cyclo-C(CHCH)CHCHCHCH adsorbed on Rh(100) / rev-vdW-DF2 / smallest bond length between C of the adsorbate and Rh of the surface: 2.01 angstrom / longest C-C bond length in the adsorbate: 1.48 angstrom